- HgSnSe [P3m1, No. 156]: PBEsol bulk modulus 29 GPa
- Y₄N₂Br₃Cl₃ [Cm, No. 8]: PET-OMAD-S (machine-learned potential) bulk modulus 17 GPa
- ZrAgIn [F-43m]: HSE06 bulk modulus 99 GPa
- K₂NaLiCu₄Se₄ [C2/m, No. 12]: MACE-MPA-0 (machine-learned potential) bulk modulus 32 GPa
- KNa2P [Pmmn]: PBEsol bulk modulus 17 GPa
- KNa₂TlBr₂Cl₂ [P2/m, No. 10]: HSE03 bulk modulus 19 GPa
- Ru₂HfSi [P4/mmm, No. 123]: PET-OMAD-S (machine-learned potential) bulk modulus 235 GPa
- CdHgZn₄Se₆ [P3m1, No. 156]: PET-OMat-S+D3(BJ) (machine-learned potential) bulk modulus 56 GPa